Computed values

With r2SCAN+rVV10 shifted to the HSE06 gap, we obtain for K₂RbCs₃H₆ in C2/m a direct absorption onset at α = 1 μm⁻¹ of 3.51 eV, a calculated E_onset − E_g of 0.07 eV, a direct absorption onset at α = 10 μm⁻¹ of 4.00 eV, a direct contribution to the absorption coefficient at 589 nm of 0.00 per μm and a theoretical maximum power conversion efficiency of a 0.5 μm thick solar cell from direct absorption of 1.2 %.
With r²SCAN, we obtain for Al₄NiSc₂Si₂ in I4/mmm a mean Bader charge on scandium atoms of 1.45 e, a mean Bader charge on nickel atoms of -4.30 e, a mean Bader charge on aluminum atoms of 1.60 e and a mean Bader charge on silicon atoms of -2.51 e.
Calculations on KU2(PO4)3 in R-3c with r2SCAN+U yield a VB1–VB2 splitting in the spin channel of the VBM of 0.00 eV and an energy separation between the spin-up and spin-down valence-band maxima of 2.09 eV.
Calculations on VNbCu₆Se₈ in P4̄2m with r²SCAN yield a m_n* parallel to the (001) plane of 1.8 m_0 and an electron m* (∥ c) of 7.3 m_0.
Calculations on Rh₄SrSi₃ in P4/mmm with r²SCAN yield an interband contribution to ε_2 at 3 eV of 11 and an interband contribution to ε_2 at 5 eV of 7.6.
With r²SCAN, we obtain for Al₄Ag₅ in P1̄ a mean Ag Bader volume of 19.1 Å3 and a mean Al Bader volume of 13.1 Å3.
With r²SCAN, we obtain for Ni₃Te₂ in R32 a small-sphere absorption in water over the 400–700 nm range of 27 μm²/μm³ and a small-sphere absorption in water over the 700–1350 nm range of 4.7 μm²/μm³.
Calculations on Y2Pd4Ga3Ge in P-4m2 with r²SCAN yield a reflectance at 450 nm of 46 %, a reflectance at 550 nm of 59 %, a reflectance at 633 nm of 65 % and a reflectance at 650 nm of 66 %.
With HSE06, we obtain for MnEuCsO₃ in Cmcm a calculated band gap E_g of 1.66 eV.
With r²SCAN, we obtain for AuZr₂Ge₂ in P4/mbm (remark: metallic, and in good metals electrons carry most of the heat) a ratio of bulk modulus to shear modulus of 2.27, a longitudinal acoustic velocity of 4.80 km/s, a transverse sound velocity of 2.53 km/s, a Debye sound velocity v_D of 2.83 km/s, a Debye temperature of 319 K and a minimum lattice thermal conductivity of 0.79 W/m-K.
Calculations on Zr3Ru4P4 in Immm with r²SCAN yield a Zr 4d projected DOS at the Fermi level (states/eV per Zr atom) of 0.47, a Ru 4d projected DOS at the Fermi level (states/eV per Ru atom) of 0.58 and a P 3p projected DOS at the Fermi level (states/eV per P atom) of 0.13.
Calculations on Al₁₃Mg₃ in Amm2 with r²SCAN yield a hyperbolic bandwidth of 0.00 eV and an avg. Im ε_inter for λ from 800 to 2500 nm of 60.
Calculations on Pt₂Mg₃Ge₂ in Pbcm with r²SCAN yield a Fermi-level DOS including spin-orbit effects of 0.23 per eV per atom.
With r²SCAN, we obtain for In₆ZnY in P4/mmm a principal component of the electric field gradient at the zinc site of -2.57 ×10²¹ V/m², a zinc electric field gradient (EFG) asymmetry parameter of 0.00, an abs(C_Q) for Zn of 7.60 MHz and a highest Zn NQR frequency of 2.28 MHz.
Calculations on C₁₁H₁₈CdO₁₀ in P1̄ with r2SCAN+rVV10 yield a G of 7.9 GPa, a Young's modulus of 21.3 GPa, a Poisson's ratio of 0.34, a crystal density of 1.97 g/cm^3, a bulk modulus of 17.6 GPa and an A^U of 3.9.
Calculations on AlInMn₄C₂ in P6̄m2 with r²SCAN yield an elastic stiffness C11 of 250 GPa, an elastic stiffness C12 of 56.7 GPa, an elastic stiffness C13 of 109 GPa, an elastic stiffness C33 of 260 GPa and an elastic stiffness C44 of 84.9 GPa.
Calculations on FeMnV₃ in C2/m with r²SCAN yield a worst-axis ρ_0λ of 10.9 ×10⁻¹⁶ Ω m² and a current spin polarization of -54 %.
With r2SCAN+U+rVV10, we obtain for MoAg₂Cl₆ in P1̄ a mean Mo spin moment together with the spin it induces in its surroundings of 2 μ_B.
With r2SCAN shifted to the HSE06 gap, we obtain for Cs2BaCd2O4 in C2/m a direct absorption onset at α = 1 μm⁻¹ of 3.00 eV, a calculated E_onset − E_g of 0.18 eV, a direct absorption onset at α = 10 μm⁻¹ of 4.01 eV, a direct contribution to the absorption coefficient at 589 nm of 0.00 per μm and a theoretical maximum power conversion efficiency of a 0.5 μm thick solar cell from direct absorption of 4.6 %.
With r2SCAN+SOC, we obtain for BaNaAsF₆ in P312 a valence-band spin splitting Δ_v of 26 meV and a conduction-electron spin splitting of 0.00 meV.
With r²SCAN, we obtain for LaCu2Zn in Pnma a hyperbolic bandwidth of 0.00 eV and an avg. Im ε_inter for λ from 800 to 2500 nm of 41.
With r²SCAN, we obtain for PdCdMgO₄ in Imma a Cd 4d electron count per atom (filled states) of 9.9, a DOS-weighted average of E − E_VBM over occupied Cd 4d states of -6.76 eV, a Pd 4d electron count per atom (filled states) of 7.9, a DOS-weighted average of E − E_VBM over occupied Pd 4d states of -3.64 eV, an O 2p electron count per atom (filled states) of 5.1 and a DOS-weighted average of E − E_VBM over occupied O 2p states of -2.73 eV.
With r²SCAN, we obtain for AgPd₉Sb₂ in P4/mmm a shortest Pd–Sb bond length of 2.74 Å, a shortest Pd–Pd distance of 2.80 Å and a shortest Pd–Ag bond length of 2.82 Å.
Calculations on MgCo5(P2O7)4 in P1 with r2SCAN+U yield a Co 3d electron count per atom (filled states) of 6.9, a DOS-weighted average of E − E_VBM over occupied Co 3d states of -4.78 eV, a P 3p electron count per atom (filled states) of 1.1, a DOS-weighted average of E − E_VBM over occupied P 3p states of -6.06 eV, an O 2p electron count per atom (filled states) of 5.0 and a DOS-weighted average of E − E_VBM over occupied O 2p states of -3.70 eV.